Computed values

Calculations on the decomposition of surface-bound RhH(CO)₄ to surface-bound Rh(CO)₄ and H on Rh(111) with 7.9 coadsorbed O atoms per nm² (periodic surface cell of 1.01 square nanometres) with harmonic transition-state theory on rev-vdW-DF2 (remark: this method missed its lab check on clean surfaces' barriers; a ligand is bound by another atom than usual; the layer rearranges into a higher form than its reference, and a lower one may exist; an adsorbed state may be short-lived; it may split as it lands; the search may have missed a lower arrangement of the layer; the saddle is mainly another motion than the bond's breaking; may be too fast, as any rise to the separated fragments isn't counted) yield a base-10 logarithm of the forward reaction rate constant in s⁻¹ at 200 °C of 12.8, a base-10 logarithm of the forward reaction rate constant in s⁻¹ at 300 °C of 13.1 and a base-10 logarithm of the forward reaction rate constant in s⁻¹ at 400 °C of 13.1.